First-principles data

r2SCAN on HSE06 geometries run on wurtzite GaN (space group P63mc), As on N's site next to a vacancy of Ga, charge -2, spin 1/2, about Cs symmetry, nucleus: Ga with 3 N at 1.94 to 1.97 Å and 1 As at 2.37 Å, 2.37 Å from the atom with the most spin (remark: the isotropic part lacks core polarization; in a test radical the isotropic part was over 25% off the all-electron value) finished: isotropic ⁶⁹Ga hyperfine coupling a = 71.0 MHz, axial ⁶⁹Ga hyperfine coupling b (A∥ = a + 2b) = 9.79 MHz